DFT results

Compound	Functional	Forward barrier Ea,fwd, referenced to the adsorbed reactant [eV]
the reaction MoH2* → MoH* + H* on Mo(110)	RPBE//rev-vdW-DF2	0.27
the reaction CH2CHCH2* → CH2CCH2* + H* on Ru(0001)	RPBE//rev-vdW-DF2	0.32